Computed values

## EtOH adsorbed on β-Si3N4(0001) with 6.0 F and 6.0 NH per nm², coverage 0.67 per nm², intact
CCSD(T)-corrected RPA+rSE//r2SCAN+rVV10 results
remark: not checked against measurements
adsorption energy (negative if bound): -0.51 eV